Calculated properties

ZrTi4Ir (No. 12) was studied in BEEF-vdW, where its calculated energy band gap equals 0.00 eV.

Y3Sc3C2 (C2/m) (C2/m order with 61% unlike pairs) was studied in SevenNet-l3i5 (machine-learned potential), where its volume equals 22.2 Å^3/atom.

SrPb2SnTe4 (No. 123) was studied in DFT (PBEsol), where its formation energy per atom equals -0.67 eV/atom.

Within mBEEF, TiTa4Fe5 (No. 123) (remark: doubtful) is found to have a density of states N(E) averaged over approximately EF ± 0.2 eV of 0.618 states/eV per atom, a spin polarization P close to the Fermi level of 56.64 % and a largest local magnetic moment (spin contribution) of 1.485 Bohr magnetons.

Y3InAlN5 (No. 160) (lattice parameters set to Sc3InAlN5 values) was studied in DFT (PBEsol), where its electron effective mass equals 0.37 m_e.

Within r2SCAN+SOC, HfPd8 (No. 139) (+3% uniaxial deformation along [001]) is found to have a density of states N(E) averaged over approximately EF ± 0.2 eV of 0.902 states/eV per atom, an energy relative to the unstrained structure of 4.031 meV per atom and a uniaxial stress (+ tensile, − compressive) of 2.699 GPa.

MnFe5Pt2 (No. 139) was studied in DFT (PBEsol), where its volume equals 12.6 Å^3/atom.

Within rVV10, C2H4O2SSe (No. 7) (-3% uniaxial deformation along [010]) is found to have a calculated energy band gap of 2.80 eV.

ScGaAl2O6 (P-3m1) was studied in GW (G₀W₀@PBE), where its calculated direct gap Eg,dir equals 5.474 eV.

In3GaAl2As6 (Cm) was studied in SevenNet-l3i5 (machine-learned potential), where its lowest ω_opt(Γ) (< 0 if imaginary) equals 47.62 1/cm.

Nb8CuNi3Al12 (No. 166) was studied in DFT (PBEsol), where its formation energy per atom equals -0.48 eV/atom.

BaCaMnCoO5 (I4/mmm) (+2% uniaxial strain along [001], other dimensions held) was studied in optPBE-vdW, where its net magnetic moment μ equals 0.66 μ_B/atom.

Ba2Ag4InGe3 (P-4m2) (on the lattice of Ba2Ag4InSn3) was studied in DFT (r2SCAN), where its C33 equals 50.80 GPa, its C44 equals 19.70 GPa, its isotropic Poisson ratio (VRH) equals 0.268, its longitudinal acoustic velocity (polycrystalline average) equals 2.942 km/s, its polycrystalline transverse sound velocity equals 1.656 km/s and its ΘD (elastic) equals 183.4 K.

Cs2Li2HfS4 (No. 21) was studied in GW (G₀W₀@HSE06), where its calculated direct gap Eg,dir equals 5.668 eV.

Co3Ni (No. 166) ((0001) plane strained biaxially by -3%) was studied in MACE-MPA-0 (machine-learned potential), where its volume equals 10.5 Å^3/atom.

Within SevenNet-0 (machine-learned potential), In2Ge2Te7 (No. 227) (remark: without LO-TO splitting) is found to have a highest phonon wavenumber at q = 0 (without LO–TO splitting) of 122 1/cm.